HSE06 predicts that N on Te's site next to a vacancy of Zn in ZnTe [F-43m] (remark: N_Te–v_Zn can rearrange into a lower defect; shallow levels aren't counted) has a lowest stable charge of -3 e.
HSE06 gives the Al-Y pair (AlZr–YZr) in baddeleyite (zirconium oxide) (remark: shallow levels aren't counted) a lowest stable charge of -2 e.
HSE06 gives antisite N on the B sublattice (NB) in h-boron nitride [P6₃/mmc] (remark: the host may rearrange around N_B(-1); shallow levels aren't counted) a lowest stable charge of -1 e.
HSE06 gives C on Al's site next to Ti on Al's site in alpha-Al2O3 [R-3c] (remark: C_Al–Ti_Al(-4) has rearranged away from the named sites; the host may rearrange around C_Al–Ti_Al(-4); shallow levels aren't counted) a lowest stable charge of -4 e.
HSE06 gives the C-Zn pair (CP–ZnIn) in zinc-blende indium monophosphide (remark: shallow levels aren't counted) a lowest stable charge of -2 e.
HSE06 predicts that the Mg-N pair (MgTi–NO) in anatase titanium(IV) oxide [I4₁/amd] (remark: shallow levels aren't counted) has a lowest stable charge of -3 e.
HSE06 predicts that the Sn-vacancy pair (SnIn–VZn) in monoclinic InGaZnO₄ (indium gallium zinc oxide) [P2/m] (an ordered alloy) (remark: Sn_In–v_Zn can rearrange into a lower defect; shallow levels aren't counted) has a lowest stable charge of -1 e.
HSE06 gives Be on Si's site next to interstitial F in 4H-SiC [P63mc] (remark: Be_Si–F_i can rearrange into a lower defect; shallow levels aren't counted) a lowest stable charge of -3 e.
HSE06 gives a vacancy of Ca next to a vacancy of Ca in CaF2 [Fm-3m] (remark: v_Ca–v_Ca(-4) may not be converged; shallow levels aren't counted) a lowest stable charge of -4 e.
HSE06 predicts that Ga on Sb's site in zinc-blende GaSb [F-43m] (remark: shallow levels aren't counted) has a lowest stable charge of -2 e.
HSE06 gives the C-C pair (CO–CO) in cubic indium sesquioxide (remark: a level of C_O–C_O may be missing; shallow levels aren't counted) a lowest stable charge of 2 e.
HSE06 gives the N-N pair (NO–NO) in α-quartz silicon(IV) oxide [P3₂21] (remark: shallow levels aren't counted) a lowest stable charge of -2 e.
HSE06 gives Al on La's site next to N on O's site in hexagonal La2O3 [P-3m1] (remark: shallow levels aren't counted) a lowest stable charge of -1 e.
HSE06 predicts that C on O's site next to Zn on Ga's site in beta-Ga2O3 [C2/m] (remark: shallow levels aren't counted) has a lowest stable charge of -2 e.
HSE06 predicts that the Cl-Cl pair (ClSe–ClSe) in zinc-blende ZnSe (remark: the host may rearrange around Cl_Se–Cl_Se(0); shallow levels aren't counted) has a lowest stable charge of 0 e.
HSE06 gives the S-vacancy pair (SO–VO) in monoclinic hafnium dioxide (remark: a level of S_O–v_O may be missing; shallow levels aren't counted) a lowest stable charge of -2 e.